With PBEsol, we obtain for rhombohedral As4 Ga2 In3 P1 (#160) a heat of formation of -0.22 eV atom⁻¹.
With AK13, we obtain for rhombohedral Hg1 K4 Sb2 (#166) (remark: doubtful) a reciprocal of the direction-averaged inverse hole effective mass of 4.640 mₑ.